Task: estimate the r2SCAN result for Rh self-diffusion along the Σ3 (111)[1-10] symmetric tilt grain boundary in fcc Rh (remark: this method missed its lab check).
Answer: activation energy for Rh vacancy migration along [1-10] 1.65 eV, activation energy for Rh vacancy migration along [11-2] 1.65 eV, Em^SIA along [1-10] for Rh 0.37 eV and Em^SIA along [11-2] for Rh 0.37 eV